First-principles data

- Mg2Zn3O5 (space group R3m), As substituting for O (site 3 of 5), 1 in 20: DFT (r2SCAN) ΔE_sub 5.5 eV
- zinc monoarsenide (space group Pbca), (001) face, 3.8 Å thick film: PBE+D3 (remark: doubtful: it includes the strain energy of another functional's geometry) E_surf 0.7 J/m²
- La₂ThIr₃Cd₃ (space group Amm2): PET-OMat-S (machine-learned potential) bulk modulus B 95 GPa
- lithium chloride (space group R3̄m), neutral V_{Cl}, 32-atom simulation cell, +1% equibiaxial strain parallel to (111): DFT (PBEsol) calculated maximum gap around the Fermi energy 4.018 eV, calculated E_LUMO − E_HOMO 1.013 eV; vs measured: undoped LiCl (rock-salt, Fm-3m): band gap = 9.5 eV (approximate)
- niobium phosphide (space group I4₁md), (110) face, 7.1 Å thick film: DFT (r2SCAN) mean distance to the closest neighbouring atom 2.458 Å, film thickness t from the outermost nuclear positions 6.042 Å, shortest interatomic distance d_min 2.380 Å
- SiAs₂O₇ (space group P6₃/m): SevenNet-0 (machine-learned potential) volume per atom 13 Å3/atom
- BaSrRuO4 (space group I4mm): PET-OMat-S (machine-learned potential) volume per atom 15 Å3/atom
- ScBiSb₂Te₆, 2D sheet: DFT (PBE) (remark: doubtful) VBM depth below vacuum 4.7 eV